Simulation summary

compound & space group & system & functional & result \\
\hline
Bi1 Cu1 O4 & Cmmm & - & PET-OMat-S (machine-learned potential) & atomic volume 12.3 Å^3/atom \\
Hf2 Pt1 S6 & P-3m1 & -1% strain applied along the [11-20] axis & r2SCAN50+SOC & calculated E_gap 3.87 eV \\
Pb3 Se1 Sn2 Te4 & R-3m & (11-20) in-plane biaxial strain of +1.6%, no out-of-plane cell relaxation & DFT-PBEsol & calculated E_gap 0.19 eV \\
ordered Ge0.75Sn0.25 & P3m1 & - & DFT-HSE06 & DOS within ~0.2 eV of EF 0.020 states/eV per atom \\
Ge1 Si2 Sn3 & Imm2 & (001)-plane biaxial strain: -1% & LAK & calculated smallest valence-to-conduction band gap at the same k-point 1.072 eV \\
Cd1 Rb2 Se4 Th1 & P2/m & - & r2SCAN+D3(BJ)+SOC & ΔHf -1.53 eV atom⁻¹ \\
Al2 Ga3 Ru1 & R-3m & - & HSE12 & calculated E_gap 0.00 eV \\
Al2 Sb4 Sn1 Zn1 & I-42m & - & r2SCAN+SOC & atomic volume 30.5 Å^3/atom \\